With ωB97X-D3(BJ), we obtain for gaseous Sb(NMe2)3⁻ (doublet, anion of: tris(dimethylamido)antimony) (remark: the ion is at best metastable) a shortest Sb–N bond length (central atom to ligand) of 2.107 angstrom, a maximum centre-to-ligand Sb–N distance of 2.193 angstrom, a N-Sb-N bond angle (min.) of 84 ° and a maximum N–Sb–N valence angle of 137 °.